Calculated properties

According to PBE0-D3(BJ)//ωB97X-D3(BJ), the gas-phase dissociative ionization e⁻ + GeF3Br → GeF3⁺ + Br + 2 e⁻ (remark: not checked against measurements) has a thermodynamic energy threshold E_thr at 0 K of 13.51 eV.
According to PBE0-D3(BJ)/SMD//B3LYP-D4, the aqueous cleavage of the Ge-Ge bond of GeH2(GeH3)-GeH3 (a cluster model of germanium) by HF (3 further explicit waters, etchant at 1 mol/L, direct path with no adduct) (remark: this method missed its lab check; ωB97M-V's barriers for Ge and SiGe are far above those from measured etch rates) has a largest free energy barrier at 25 °C measured from the reactants or any preceding minimum of 163.4 kJ/mol and a log10 of the pseudo-first-order Eyring rate constant per bond in s⁻¹ at 25 °C and 1 mol/L etchant of -15.8.
According to optB88-vdW//rev-vdW-DF2, SiH* + * → H* + Si* on Ir(211), with * a surface site (remark: the same calculation in rev-vdW-DF2 missed its lab check) has an Ea from the adsorbed reactant of 0.29 eV.
According to r2SCAN ΔSCF on r2SCAN+rVV10 geometries, an O atom (bonded to 2 Al and Ni of the surface; one of 3 alike) of reacted O3 (split into 3 × O (on Al and Ni)) on bare (110) face of NiAl (surface coverage 1.08 nm⁻²) (remark: not checked against measurements; other products may be lower) has a shift in the oxygen 1s binding energy with respect to oxygen bonded to oxygen in gaseous O₃, once the adsorbate-free surface's work function is added of -7.35 eV, an initial-state contribution to the O 1s core-level shift relative to O bonded to O in gas-phase O₃ (work function of the adsorbate-free surface added) of -3.03 eV and a ΔBE_final-state(O 1s) relative to O bonded to O in O₃(g) after adding Φ of the adsorbate-free surface of -4.32 eV.
At the DD-PBE0 on HSE06 geometries level, a substitutional Ge impurity at the N site in β-N₄Si₃ (P6₃/m, hexagonal) (charge +2, spin 1/2, on the N site with 3 Si at a mean 1.73 Å, about C1 symmetry, nucleus: Ge with 1 N at 2.07 Å and 3 Si at 2.23 to 2.35 Å, part of the defect and with the most spin) (remark: this charge is never the stable one; the isotropic part lacks core polarization) shows a ⁷³Ge isotropic HF parameter a of 31.2 MHz and a ⁷³Ge dipolar hyperfine constant T (A∥ = a_iso + 2T) of -27.2 MHz.
At the LDA + Landauer transport level, Co substituting for Si at the Σ3 (112)[1-10] symmetric tilt grain boundary in fluorite CoSi2 (solute coverage of 2.89 nm⁻²) (remark: the same calculation in r2SCAN missed its lab check on pure metals' clean boundaries; what a magnetic solute adds depends strongly on the functional; the functionals differ on the solute's moment; may not be converged; its magnetic state is unsure) shows a solute-induced increase in specific grain boundary resistance of 0.45 fΩ m², a RA of 2.04 fΩ m², an electron reflection coefficient R (mean) of 62.6 % and a Landauer conductance per unit area of 0.3071 ×10¹⁵ S/m².
At the harmonic transition-state theory on RPBE//rev-vdW-DF2 level, the reaction C2H2* → 2 CH* on Si-terminated tetragonal MoSi2(112) precovered with 7.3 Si per nm² (surface cell area 1.24 nm²) (remark: the surface itself rearranges; the layer rearranges into a lower form than its reference; the barrier may be too high, as the path starts above the reactants' lowest state; counts from the reactant's rearranged layer; the top may be too high, as its layer is in a higher form than the reactant's; the search may have missed a lower arrangement of the layer) shows a 200 °C forward rate constant, log10(k/s⁻¹) of -7.9, a 300 °C forward rate constant, log10(k/s⁻¹) of -4.2 and a 400 °C forward rate constant, log10(k/s⁻¹) of -1.7.
According to rev-vdW-DF2//r2SCAN+rVV10, the reaction Zr(CH3)3* + F* + CH4(g) → Zr(CH3)4* + HF(g) at the added Zr atom (originally bonded to 6 F) on β-ZrF₄(100) slab with one ZrF₄ unit added (1.54 nm² surface cell) (remark: not checked against measurements) has a reaction energy ΔE for taking up the ligand of 2.77 eV.
At the r2SCAN meta-GGA level, GaN (wurtzite), In content 8.33% of cation sites ((0001) film, biaxial strain ε = 0%, one quasi-random cation arrangement in a Ga₄₄In₄N₄₈ cell) (remark: not checked against measurements) shows an a of 3.214 Å and a c lattice parameter of 5.229 Å.
According to LAK on r2SCAN geometries, an O atom (bonded to 3 In and 1 Zn at 2.09 to 2.28 Å) in indium zinc oxide (amorphous, 5 In per 1 Zn) (defect-free, melt-quenched sample 2) (remark: such values missed their lab check; a learned potential made the glass; the sign means little, as η is near 1) has a ¹⁷O NMR quadrupolar coupling parameter C_Q of 1.69 MHz.
At the RPBE on rescaled PBEsol geometries level, an isolated 2.97 nm thick (0001) slab of Co (P6₃/mmc, hexagonal) (number of atomic layers N = 15) (remark: not checked against measurements) shows an excess energy with respect to bulk at 0 K of 0.085 eV atom⁻¹ and a surface excess energy based on nominal area at 0 K of 1.87 J m-2.
At the PBE0-D3(BJ)//ωB97X-D3(BJ) level, the gas-phase dissociative electron attachment e⁻ + RuI(CO) → RuI⁻ + CO (remark: not checked against measurements; a ground state's spin is unsure) shows a thermodynamic energy threshold E_thr at 0 K of 0.50 eV.